NiRuSc2 (P4/mmm) / AM05 (remark: doubtful) / mean Fermi velocity 3.838 10⁵ m/s
Ga4AlSb2As3 (Cm) / PBEsol (remark: doubtful: the gap is so narrow that the bands may be inverted) / hole mass (harmonic mean over directions) 0.060 m_e